## amorphous InGaZnO4, O atom (of a hydroxyl; neighbours In at 2.23 Å (which has 5 O), In at 2.28 Å (6 O), In at 2.52 Å (6 O); H at 0.974 Å; 0.97 Å from the defect) at interstitial H (charge +1; as a hydroxyl; nearest metals In at 2.4 Å, In at 2.6 Å, Ga at 2.9 Å, In at 3.0 Å and Ga at 3.1 Å), 1 eV broadening, energy scale calibrated to ZnO's measured peak
r²SCAN with half a core hole results
remark: not checked against measurements; a learned potential made the glass
peak absorption cross section at the oxygen K edge (1st peak out of 2): 1.45 Mb
oxygen K-edge photoabsorption cross section at peak 2 of 2: 1.03 Mb